| Crystal | Symmetry | Case | Theory | Result | experiment |
|---|---|---|---|---|---|
| La₈PbSrSi₆O₂₆ | P3 | - | an optimally tuned hybrid (PBE-based, with a spin-orbit correction) | calculated difference between the minimum direct gap and the fundamental gap with the optimally tuned hybrid functional 0.10 eV | - |
| Mg2Mn3O8 | P63mc | (10-10) surface | r2SCAN+U | ionisation energy 6.60 eV | - |
| AgGaO2 | Pna21 | - | HSE06 hybrid DFT | calculated lowest direct bandgap 1.94 eV; calculated Eg (with SOC) 1.78 eV | band gap = 2.18 eV (β, cristobalite structure) |
| VMg₂N₃ | Cmc2₁ | - | r2SCAN meta-GGA | splitting between the lowest and next conduction bands at the conduction band minimum 0.19 eV; minimum splitting between the top two valence bands near the VBM 0.00 eV; mh* along the lightest direction 0.79 m₀; mh* along the heaviest direction 4.14 m₀; depth of the highest opposite-spin valence state below the valence band maximum 0.00 eV; separation ΔE between the top valence band and the next lower band at the hole band edge 0.03 eV | - |
| Ir₅Fe₃ | Cmmm | - | r2SCAN meta-GGA | calculated density 17.25 g cm⁻³; E_hull (compound itself excluded from the hull) 42 meV per atom; cohesive energy of the solid 6.32 eV/atom; electronic DOS g(EF) 0.82 per eV per atom | - |
| HgO2 | Pbca | - | HSE06 hybrid DFT | magnetic moment per atom 0.00 μ_B/atom | - |
| LuGdI₆ | R3 | - | r2SCAN+rVV10 | formation energy -1.57 eV/atom | - |
| CaZnOS | P63mc | - | r2SCAN+rVV10 | magnetic moment per atom 0.00 μ_B/atom | - |